Simulation summary

AlTa<sub>2</sub>C (P6<sub>3</sub>/mmc), Pt diffusing by the vacancy mechanism, substituting for Al, as a complex with a vacant Al site by r2SCAN → m_Pt, lowest-energy state 0 μB, relaxation volume in the lowest-energy state 1.6 Å^3, d<sub>min</sub>(Pt-Ta) in the lowest-energy configuration 2.85 Å, d<sub>min</sub>(Pt-Al) in the lowest-energy configuration 2.88 Å